| Formula | Symmetry | Method | Remark | Formation enthalpy [eV per atom] |
|---|---|---|---|---|
| PtSe6Br2 | P-1 | PBEsol | doubtful: it includes the strain energy of another functional's geometry | -0.11 |
| IrNiSi2 | Pmm2 | PET-OMat-S (machine-learned potential) | - | -0.50 |
| Nb₅AlC₂ | P-6m2 | OFR2 | doubtful: it includes the strain energy of another functional's geometry | -0.46 |
| Ca₂La₄Pd₃Pt₃ | I4/mmm | PET-MAD-S 1.6 (machine-learned potential) | - | -0.95 |
| Cs₄Sn₄Br₅Cl₇ | Pm | AM05 | - | -1.33 |
| Li5AgSb2O8 | P-4 | MACE-MPA-0 (machine-learned potential) | - | -1.62 |
| Ba4CuAuO4Cl2 | C2/m | PBEsol+D3(BJ) | doubtful: it includes the strain energy of another functional's geometry | -2.11 |
| V₄SeS₇ | R3m | vdW-DF2 | - | -0.94 |
| Ta₅NbN₆ | P-62m | r²SCAN | - | -1.26 |
| KMgAsCl6 | P312 | PBEsol | - | -1.43 |
| Ga2Al2PSb2As | C2 | r²SCAN | - | -0.39 |
| SnGe₄Pb | P3m1 | LDA | doubtful: it includes the strain energy of another functional's geometry | 0.14 |
| Hf₃FeCo₂Pt₆ | C2/m | HSE06 | doubtful | -0.96 |
| SnPb2O6 | C2/m | WC | - | -1.05 |
| K₄Be₄AsP₃ | Imm2 | PET-MAD-S 1.6 (machine-learned potential) | - | -0.56 |
| SrMg₃Pd₂ | P6/mmm | OFR2 | - | -0.47 |
| Cd₂Hg₄SOTe₄ | C2 | SevenNet-0+D3(BJ) (machine-learned potential) | doubtful: it relaxed to a cell whose proportions differ from the given one's by over 8% | -0.25 |
| double perovskite Ba₂ScNbO₆ | - | MACE-MPA-0 (machine-learned potential) | - | -3.22 |
| Mn₃PtP | P-4m2 | PBEsol | - | 0.15 |
| Hf₆N₂O | P-31m | HSE06 | doubtful: it includes the strain energy of another functional's geometry | -1.46 |
| Nb2VZn | P4/mmm | HSE06 | doubtful: it includes the strain energy of another functional's geometry | -0.03 |
| TlInSe₂ | R3m | PET-MAD-S 1.6 (machine-learned potential) | - | -0.66 |
| Ti₃Ru | P4/mmm | MACE-MPA-0 (machine-learned potential) | - | -0.37 |
| ZnHfAs₂ | R-3m | PBEsol | - | -0.38 |
| TiReS3Se | P3m1 | r²SCAN | doubtful: it includes the strain energy of another functional's geometry | -0.81 |
| Pt₄Pd₃Si | I4/mmm | HSE06 | - | -0.30 |
| Al4NP2As | Pm | HSE06 | - | -0.69 |
| ZnIr₂Sn₂ | P-3m1 | PBEsol | - | -0.20 |
| HgZn3SSe3 | P3m1 | WC | doubtful: it includes the strain energy of another functional's geometry | -0.55 |
| CsSnCl3 | Pnma | HSE06 | - | -1.51 |
| CaMg₇Se₈ | F-43m | PET-OMAD-S (machine-learned potential) | - | -1.26 |
| TaCr | Pm-3m | r²SCAN | - | 0.11 |